DFT results

An O atom (in C7H12NOZr; bonded to H and Zr; accepting 2 H bonds from O) of the adsorbed product of the step O-Zr(C5H5)(NMe2)2* + H2O → O-Zr(C5H5)(NMe2)(OH)* + HNMe2 (earlier: ZrCp(NMe2)3 binds at O-H and loses NMe2 as HNMe2) on hydroxylated (0001) surface of hexagonal La2O3 with 10.0 OH groups per nm² (surface coverage 0.83 nm⁻²) was studied in r2SCAN ΔSCF on r2SCAN+rVV10 geometries (remark: its lab check passed, but had no case like this; one of several forms of this termination; the surface is metastable, as it has a lower form; the substrate's O line converged slowly; the product may have lower forms), where its initial-state O 1s chemical shift referenced to the substrate signal equals 1.12 eV.
An O atom (in C2H7O3Si; bonded to H and O; accepting an H bond from O, donating an H bond to O) of the adsorbed product of the step O-SiHMe2* + O3 → O-SiMe2(OOOH)* (earlier: SiH2Me2 binds at O-H and loses H as H2) on hydroxylated α-cristobalite SiO2(101) (single silanols, 4.9 OH/nm²) (surface coverage 0.61 nm⁻²) was studied in r2SCAN ΔSCF on r2SCAN+rVV10 geometries (remark: its lab check passed, but had no case like this; the product may have lower forms), where its initial-state O 1s chemical shift referenced to the substrate signal equals 1.48 eV.